Simulation summary

| crystal | space group | method | volume per atom [Å^3/atom] |
|---|---|---|---|
| Bi2RhCa | Cmcm | r2SCAN+rVV10 | 25 |
| InRb2Ge4As7 | Amm2 | r2SCAN | 28 |
| Pd7Te | Fm-3m | r2SCAN | 16 |
| AuNi | P4/nmm | r2SCAN | 14 |